{"compound": "PbTe3", "space_group": "#129", "system": "(100) face, film thickness 8.9 Å", "method": "GGA-PBEsol", "calculated band gap Eg [eV]": 0.00}
{"compound": "MnCoO4", "space_group": "#12", "system": "two-dimensional (2D) nanosheet, number of layers: 2", "method": "HSE06+D3(BJ)", "calculated band gap Eg [eV]": 2.65}